Simulation summary

r²SCAN gives the (10-11) surface plane of In4PdRh3 (space group R-3m) (outermost layer a half-occupied layer of Pd, subsurface In) a direction-averaged surface stress (tensile positive) of 1.5 N/m.
HSE06 gives La at the Ba position in BaMoO6Se (space group P2_1/c) (remark: further charges may be stable) a (0/+) CTL above the VBM of 3.29 eV and a donor ionization energy (0/+) of 1.13 eV.
r²SCAN+rVV10 with HSE06 band edges gives P at the S position in NbAg3S4 (space group P-43m) (in the growth that favours it most) a formation energy (EF = Eg/2) of 2.46 eV.
r²SCAN+rVV10 gives Sn3Ga2Cl8 (space group C2/m) a volume per atom of 29.8 Å³ per atom.
HSE06 gives the (12-1) surface of Y3VO5(OH)3 (space group P21/m) (ending in H (out of O3H2) over OH, O3H (out of O3H2) and VO, from the bulk band edges) an electron affinity of 1.43 eV.
r²SCAN+rVV10 predicts that PdP2S6 (space group C2) has an E_exf of 17.1 meV/Å^2, an E_exf of 55 meV/atom, a single-layer ionisation potential of 6.44 eV and an electron affinity of the monolayer of 5.51 eV.
r²SCAN with HSE06 band edges gives O vacancy in BiO2 (space group C2/c) (site 8f at 0.09 0.08 0.98, in equilibrium with the phases into which the crystal would decompose) (remark: further charges may be stable) a defect formation energy of the +2 charge state for EF at the valence band edge of -1.71 eV, a defect formation energy of the +1 charge state for EF at the valence band edge of -0.32 eV, a defect formation energy of the 0 charge state for EF at the valence band edge of 1.04 eV, a defect formation energy of the -1 charge state for EF at the valence band edge of 3.31 eV and a defect formation energy of the -2 charge state for EF at the valence band edge of 5.21 eV.
PBE0 gives N on O's site next to interstitial F in monoclinic ZrO2 (space group P21/c) (remark: N_O–F_i(+6) can rearrange into a lower defect; the host may rearrange around N_O–F_i(+6); N_O–F_i(+6) may not be converged; N_O–F_i(+4) can rearrange into a lower defect; the host may rearrange around N_O–F_i(+4); N_O–F_i can rearrange into a lower defect) a (4+/6+) CTL above the VBM of 0.93 eV.